Calculated properties

A-type lanthanum(III) oxide, zirconium-vacancy pair (Zr_La–V_O), charge 0, spin 1/2, on the O site with 4 La at a mean 2.39 Å, about Cs symmetry, nucleus: La with 7 O at 2.37 to 2.77 Å, 5.04 Å from the atom with the most spin by PBEsol on HSE06 geometries (remark: hardly checked against measurements for such a metal; this charge is never the stable one; the orbital term is left out, and may be large; the isotropic part lacks core polarization) -> A_iso(¹³⁹La) -3.09 MHz, ¹³⁹La dipolar hyperfine term A_dip (A∥ = A_iso + 2A_dip) 2.31 MHz